Simulation summary

[r2SCAN meta-GGA] NaErSe2 (space group R-3m): heat of formation = -1.99 eV/atom
[r2SCAN meta-GGA] Nb2Pd (space group P4/nmm): heat of formation = -0.23 eV/atom
[r2SCAN meta-GGA] CaNi2Si3 (space group C2/m): heat of formation = -0.53 eV/atom
[r²SCAN+rVV10] RbBiHgTe3 (space group Cmcm): heat of formation = -0.55 eV/atom
[r2SCAN meta-GGA] TmFe4Ge2 (space group Pnnm): heat of formation = -0.30 eV/atom
[r²SCAN+rVV10] Ba2Rh2GeSi (space group P4mm): heat of formation = -0.80 eV/atom
[r2SCAN meta-GGA] La2Ni3ZnSi4 (space group P-4m2): heat of formation = -0.74 eV/atom
[r2SCAN meta-GGA] Y2Ni2Sn (space group Immm): heat of formation = -0.58 eV/atom
[r2SCAN meta-GGA] MgAl2S4 (space group I-4): heat of formation = -1.39 eV/atom
[r2SCAN meta-GGA] Mg5Pd10Si16 (space group F-43m): heat of formation = -0.45 eV/atom
[r2SCAN meta-GGA] Ta5NbW6 (space group Immm): heat of formation = -0.09 eV/atom
[r2SCAN meta-GGA] MgZn17In (space group R3m): heat of formation = 0.03 eV/atom
[r2SCAN meta-GGA] Sc5Ni2As (space group I4/mcm): heat of formation = -0.65 eV/atom
[r²SCAN+rVV10] La10Tc2Br15 (space group P-1): heat of formation = -1.76 eV/atom
[r²SCAN+rVV10] C15H15Br2NO4 (space group P-1): heat of formation = -0.25 eV/atom
[r2SCAN meta-GGA] Ag3GaSe3 (space group P2_1/c): heat of formation = -0.27 eV/atom